DFT results

r²SCAN+rVV10 run on Al2 Li1 Sc1 [P4/mmm, no. 123], (100)-oriented surface finished: surface formation energy = 1.3 J m-2
r²SCAN+rVV10 run on Be1 Sb2 Si1 [I4̄2d, no. 122], (114)-oriented surface finished: surface formation energy = 1.0 J m-2
DFT-r2SCAN run on Os2 Re1 Zr6 [I4/mcm, no. 140], (103)-oriented surface finished: surface formation energy = 2.0 J m-2
DFT-r2SCAN run on Ag1 Mg1 Pd2 [I4/mmm, no. 139], (100)-oriented surface finished: surface formation energy = 1.3 J m-2
r²SCAN+rVV10 run on Bi2 Cl2 I1 O2 [P1̄, no. 2], (001)-oriented surface finished: surface formation energy = 0.1 J m-2
DFT-r2SCAN run on Mo1 Si1 V2 [P4₂/mmc, no. 131], (101)-oriented surface finished: surface formation energy = 2.9 J m-2
DFT-r2SCAN run on As3 Cd3 Ge1 Hg3 Rb1 S12 [R3, no. 146], (101̄1)-oriented surface finished: surface formation energy = 0.4 J m-2
DFT-r2SCAN run on lanthanum nickel borocarbide (LaNi₂B₂C) [I4/mmm, no. 139], (112)-oriented surface, no spin finished: surface formation energy = 1.3 J m-2
r²SCAN+rVV10 run on ordered Hf₂W₀.₅Mo₀.₅Te₂ [Cmmm, no. 65], (010)-oriented surface finished: surface formation energy = 0.2 J m-2
DFT-r2SCAN run on RuPtAl2 [P4/mmm], (102) surface finished: surface formation energy = 2.1 J m-2
DFT-r2SCAN run on B4 Mg1 Nb1 [Pmmm, no. 47], (012)-oriented surface finished: surface formation energy = 2.8 J m-2
r²SCAN+rVV10 run on Cs1 H3 Sn1 [R3m, no. 160], (123̄2)-oriented surface finished: surface formation energy = 0.1 J m-2
DFT-r2SCAN run on Ag1 K1 O14 Si4 Ta2 [Pc, no. 7], (010)-oriented surface finished: surface formation energy = 1.1 J m-2
DFT-r2SCAN run on Al4 Cu1 Sc1 [P4/mmm, no. 123], (100)-oriented surface finished: surface formation energy = 1.4 J m-2
DFT-r2SCAN run on lithium strontium orthophosphate (LiSrPO₄) [P31c, no. 159], (112̄0)-oriented surface finished: surface formation energy = 0.7 J m-2
DFT-r2SCAN run on C3 Ca7 F8 N6 [C2/m, no. 12], (111̄)-oriented surface finished: surface formation energy = 0.6 J m-2
r²SCAN+rVV10 run on digallium trisulfide (Ga₂S₃) [R3̄m, no. 166], (0001)-oriented surface finished: surface formation energy = 0.1 J m-2
r²SCAN+rVV10 run on sulvanite-type copper vanadium telluride, (100)-oriented surface (remark: may be polar) finished: surface formation energy = 0.7 J m-2
r²SCAN+rVV10 run on PdO2 [Pbcn], (100) surface finished: surface formation energy = 1.9 J m-2
r²SCAN+rVV10 run on Li2 O1 Sc2 [Fd3̄m, no. 227], (331)-oriented surface finished: surface formation energy = 0.9 J m-2
r²SCAN+U run on Fe1 O8 Pt2 Ta1 [Immm, no. 71], (310)-oriented surface (remark: may be polar) finished: surface formation energy = 1.5 J m-2
DFT-r2SCAN run on Ti2VTc [Fm-3m], (100) surface finished: surface formation energy = 2.5 J m-2
DFT-r2SCAN run on As2 Se1 Si2 Sn1 Zn2 [P4̄m2, no. 115], (001)-oriented surface finished: surface formation energy = 0.6 J m-2
DFT-r2SCAN run on Al6 Ba4 O16 W1 [I4̄m2, no. 119], (112)-oriented surface finished: surface formation energy = 1.2 J m-2
DFT-r2SCAN run on BiAlTeO6 [P-31c], (10-12) surface finished: surface formation energy = 0.9 J m-2
r²SCAN+rVV10 run on Al1 S1 Se2 Y1 [Pnma, no. 62], (121)-oriented surface finished: surface formation energy = 0.7 J m-2
DFT-r2SCAN run on Al5 La9 S21 [R3, no. 146], (0001)-oriented surface finished: surface formation energy = 0.8 J m-2
DFT-r2SCAN run on Pb2LaCu3O7 [Pmmm], (103) surface finished: surface formation energy = 0.5 J m-2
DFT-r2SCAN run on Cs1 Cu1 Ge1 Se3 [P4cc, no. 103], (100)-oriented surface finished: surface formation energy = 0.1 J m-2
DFT-r2SCAN run on BiGaO4 [Cmmm], (021) surface finished: surface formation energy = 0.9 J m-2
DFT-r2SCAN run on Hf2Zr2CN3 [R-3m], (01-18) surface finished: surface formation energy = 1.7 J m-2
DFT-r2SCAN run on C3 N2 Nb2 Ti3 [P3̄m1, no. 164], (011̄2)-oriented surface finished: surface formation energy = 1.9 J m-2